Calculated properties

When NiNb$_{2}$S$_{4}$Se$_{2}$ (space group C2/m, No. 12) is calculated with r²SCAN, the theoretical VBM–CBM gap is 0.00 eV. When K2Li3Br5 (space group C2/m) is calculated with r²SCAN, the ΔE$_{f}$ is -1.93 eV/atom.